Calculated properties

crystal  space group  system  functional  result
hafnium zirconium oxide HfZrO4  Pc, #7  under biaxial strain of -1% in the (001) plane  rVV10  volume 11.4 Å³ per atom
magnesium cadmium zinc selenide MgCdZnSe3  P3m1, #156  using the MgCdZnS3 cell parameters  PBE+D3(BJ)  mean electron mass 0.14 electron masses